ZnAu2Hf, (110)-oriented film, about 9 Å thick, with Zr for the outermost Hf / DFT-PBEsol / average distance from each atom to its closest neighbor: 2.757 angstrom / thickness d from the bottommost to the topmost atom: 7.278 angstrom / substituent–host nearest-neighbor distance in the film: 2.793 angstrom
Ga3As2Sb(1 1 0) surface (Cmc21), 12.1 Å film / DFT-PBEsol / calculated electronic band gap: 0.90 eV
CaSb(10-10) surface (P63/mmc), 16.4 Å film / HISS (remark: doubtful: the gap is so narrow that the bands may be crossed or inverted) / calculated minimum direct energy gap: 0.986 eV
CoZrHfSi2(0 1 0) surface (C2/m), 3.8 Å film / BEEF-vdW (remark: doubtful: it includes the strain energy of another functional's geometry) / specific surface energy: 2.47 J m-2
Zr2MnIn2S6 (C2/m), cadmium on the indium site (Cd(In)), 1 in 6 / DFT (r2SCAN) (remark: not the ground state) / energy of substitution: 0.67 eV
PdHfSi(0 1 0) surface (P21/m), 3.9 Å film / hybrid DFT (HSE06) / CBM depth below vacuum: 4.24 eV
GaFe5Ti4 (P4/mmm) / DFT (r2SCAN) / electronic density of states near the Fermi level (within about 0.2 eV): 0.297 states/eV per atom
MnB (I41/amd), titanium on the manganese site (Ti(Mn)), 1 in 16 / r²SCAN+rVV10 / electronic density of states near the Fermi level (within about 0.4 eV): 0.374 states/eV per atom / spin polarisation near the Fermi level: 8.48 % / M_tot per cell: 31.36 μ_B / largest atomic spin magnetic moment: 2.359 μ_B
MnLiO4 (Cmcm), chromium on the manganese site (Cr(Mn)), 25% Cr / DFT-PBEsol / M_tot per cell: 0.998 μ_B / largest atomic spin magnetic moment: 0.254 μ_B
BiLa4As2 (P21/m), aluminum on the arsenic site (Al(As)), 1 in 8 / HISS / electronic density of states near the Fermi level (within about 0.4 eV): 0.602 states/eV per atom
CsPS3 (Immm) / hybrid DFT (HSE06) / calculated width of the largest electronic gap close to EF: 3.043 eV / calculated energy gap between occupied and unoccupied states: 3.043 eV
RhScAs(10-10) surface (P-62m), 5.7 Å film / HSE03 / electronic density of states near the Fermi level (within about 0.2 eV): 0.429 states/eV per atom
Co2P2O7(1 1 0) surface (C2/m), 5.0 Å film / DFT (r2SCAN) (remark: doubtful: the cell's symmetry or starting geometry may have kept it from a lower structure) / specific surface energy: 0.60 J m-2
Sn3PdLa3Ge2 (P31m), neutral missing tin atom (V(Sn)), 27-atom cell, from the pure elements / DFT (r2SCAN) / E_f: 0.63 eV
Al3GaIn4N8 (Cm) / DFT (r2SCAN) / lattice constant a: 22.36 angstrom / cell length b: 3.316 angstrom / c-axis lattice parameter: 5.797 angstrom
Bi8Zn3La4 (Fmm2), neutral missing bismuth atom (V(Bi)) (site 2 of 3), 30-atom cell, from the pure elements / DFT (r2SCAN) (remark: doubtful) / E_f: 1.45 eV
Cd3MgBa4 (Im-3m) / BEEF-vdW / E_f: -0.30 eV/atom
RhRu4(10-10) surface (P-3m1), 9.3 Å film / DFT (r2SCAN) / calculated electronic band gap: 0.00 eV
Bi4As2S3 (P-3m1), neutral As-on-S antisite (6-fold site), 36-atom cell, from the pure elements / optB88-vdW / E_f: 1.62 eV
Ni2Sc3Mg2(1 1 0) surface (Cmmm), 7.2 Å film / DFT-PBEsol / net magnetic moment μ: 0.06 μ_B/atom
LaCrP2O8 (P-3) / r²SCAN+rVV10 / calculated width of the largest electronic gap close to EF: 3.328 eV / calculated energy gap between occupied and unoccupied states: 3.328 eV
Ag3Pt(1 0 0) surface (I4/mmm), 6.1 Å film / DFT-PBEsol / electronic density of states near the Fermi level (within about 0.2 eV): 0.320 states/eV per atom
perovskite CrCaO3 / DFT (r2SCAN) (remark: not the ground state) / atomic volume: 10.5 Å^3/atom
PbLa(0 0 1) surface (I41/amd), 16.6 Å film / r²SCAN+SOC / WF: 2.89 eV